Simulation summary

amorphous Sb23S54Se23 by r2SCAN+rVV10 (remark: a learned potential made the glass) -> volumetric mass density 3.767 g cm⁻³, Young's modulus of elasticity 17.2 GPa, mean bond length 2.409 Å, E$_{form}$ -0.0409 eV/atom
amorphous SnGaInO$_{x}$ (Sn:Ga:In = 60:28:12) by r2SCAN meta-GGA (remark: a learned potential made the glass) -> DC dielectric constant 13.9